the Mo_S defect in freestanding single-layer 2H-MoS2 at +2% biaxial strain was studied in r2SCAN+rVV10, where its ground-state charge for electron chemical potential at midgap equals 0.00 e.
an adatom of Se on free-standing monolayer WSe2 (2H) under 2% biaxial tension was studied in dielectric-dependent range-separated hybrid r2SCAN, where its ground-state charge for electron chemical potential at midgap equals 0.00 e and its q of the only stable charge state equals 0.00 e.
Within HSE06 hybrid DFT, CN on S's site in free-standing monolayer 2H-WS2 is found to have a ground-state charge for electron chemical potential at midgap of 0.00 e, a maximum stable charge state of 1 e and a lowest accessible stable charge state q of -1 e.
free-standing 2H-MoSe2 monolayer with Hf at the Mo site was studied in r2SCAN+rVV10, where its ground-state charge for electron chemical potential at midgap equals -1 e.
free-standing 2H-MoTe2 monolayer with Os at the Mo site was studied in dielectric-dependent range-separated hybrid r2SCAN, where its ground-state charge for electron chemical potential at midgap equals 0.00 e, its maximum stable charge state equals 2 e and its lowest accessible stable charge state q equals -1 e.
Within dielectric-dependent range-separated hybrid r2SCAN, a single Ti atom adsorbed on a suspended h-BN monolayer is found to have a ground-state charge for electron chemical potential at midgap of 0.00 e, a maximum stable charge state of 1 e and a lowest accessible stable charge state q of -1 e.
Cu on Hf's site in free-standing monolayer 1T-HfS2 was studied in dielectric-dependent range-separated hybrid r2SCAN (remark: a further charge may be stable), where its ground-state charge for electron chemical potential at midgap equals -1 e, its maximum stable charge state equals 1 e and its lowest accessible stable charge state q equals -2 e.